Compound & Symmetry & Functional & Result \\
\hline
Sr$_{4}$ZnIn$_{3}$ & P4/mmm & r2SCAN & Sr–Zn nearest-neighbor distance 3.41 angstrom; Sr–In nearest-neighbor distance 3.49 angstrom \\
Ra$_{2}$Ca$_{2}$P$_{2}$O & I4/mmm & r2SCAN+rVV10 & energy above hull (E$_{hull}$) 0.0 meV per atom; energy of cohesion 4.37 eV per atom; ρ$_{calc}$ 5.44 g/cc; formation energy with SOC -1.845 eV per atom \\